Simulation summary

Crystal  Symmetry  experiment  Functional  Remark  E_f [eV/atom]
TaSn2  P6_422  -  LDA  doubtful: it includes the strain energy of another functional's geometry  0.01
Cd6SSe5  Cmmm  -  MS0  doubtful: it includes the strain energy of another functional's geometry  -0.46
BaAg  Pnma  -  SOGGA  doubtful: it includes the strain energy of another functional's geometry  -0.18
Y5Ir4Ni  P4/mmm  -  r2SCAN+rVV10  -  -0.75
GaFe3N4  P-43m  -  rSCAN  doubtful: it includes the strain energy of another functional's geometry  0.07
CdZn2HgSe3Te  Cm  -  PBEsol  -  -0.45
Hf4ZrCo5  P4/mmm  -  MACE-MPA-0 (machine-learned potential)  -  -0.37
LaIrPtSi2  P4/nmm  -  WC  doubtful: it includes the strain energy of another functional's geometry  -1.13
NbAl4  Cm  -  SevenNet-l3i5 (machine-learned potential)  -  -0.29
orthorhombic indium(III) tungstate  -  -  AM05  -  -1.96
ordered MoS0.5Te1.5  Pmn2_1  -  r2SCAN+rVV10+SOC  -  -0.46
Mg3Ir2PdIn3  P-62m  -  PBEsol  -  -0.32
Sc5SiSe4  I4/m  -  SCAN  doubtful: it includes the strain energy of another functional's geometry  -1.64
La4Co2Zn2Cd  P2/m  -  MS1  doubtful: it includes the strain energy of another functional's geometry  -0.21
Fr9Bi2Sb  Immm  -  PBEsol  -  -0.29
BiSbSe3  Cm  -  rev-vdW-DF2  -  -0.32
Ti2Ge  I4/mmm  -  r2SCAN+SOC  -  -0.64
CaZr4Zn5  P4/mmm  -  r2SCAN+rVV10  -  -0.29
SrCa3Ag8Al8  I4mm  -  HSE06  -  -0.22
IrPt  I4_1/amd  -  LDA  doubtful: it includes the strain energy of another functional's geometry  0.07
scheelite-type lutetium vanadate  I4_1/a  -  r2SCAN  -  -3.26
LaPtGa3  I4mm  -  r2SCAN+SOC  doubtful: it includes the strain energy of another functional's geometry  -0.91
Pt4In  I4/m  -  r2SCAN  -  -0.28
Ta2Ti5WMo4  I4/mmm  -  PBEsol  -  -0.06
AlGa3P2As2  P-1  -  r2SCAN  -  -0.34
TaPd5Zn4  P4/mmm  -  HSE06  doubtful: it includes the strain energy of another functional's geometry  -0.65
Pb3O4  P42/mbc  formation enthalpy -718.4 kJ/mol (298.15 K)  HSE06  doubtful: it includes the strain energy of another functional's geometry  -1.02
Hf4ZrSnN8  Amm2  -  WC  doubtful: it includes the strain energy of another functional's geometry  -1.35
Ga3BN2P2  P3m1  -  r2SCAN+SOC  doubtful: it includes the strain energy of another functional's geometry  -0.33
YSc3Al4  Im-3m  -  r2SCAN  -  -0.45
NiAgCu2In2  P3m1  -  PET-OMat-S (machine-learned potential)  -  0.01
CaY2Cu6  P6/mmm  -  PBEsol  -  -0.16